Computed values

Crystal	System	Theory	Remark	Reaction energy (each species adsorbed separately) [eV]
elementary step C2H2_ad → 2 CH_ad on Ru(0001) with an O precoverage of 3.9 × 10¹⁴ atoms/cm²	1.02 nm² cell	r2SCAN+rVV10//rev-vdW-DF2	not checked against measurements	0.04
CHC(C)O* dissociation to CC(C)O* + H* at the (321) surface of molybdenum	-	optB88-vdW//rev-vdW-DF2	not checked against measurements	0.04